Calculated properties

Formula & Space group & Theory & Remark & Highest zone-center phonon [cm-1] \\
\hline
monoclinic In4NP2As & Cm, No. 8 & DFT-r2SCAN & without LO-TO splitting & 497 \\